{"compound": "Zn3CdTe4", "space_group": "P-43m, #215", "method": "vdW-DF-cx", "remark": "doubtful: it includes the strain energy of another functional's geometry", "energy of mixing from ZnTe and CdTe in the R3m structure [meV/atom]": 10.19}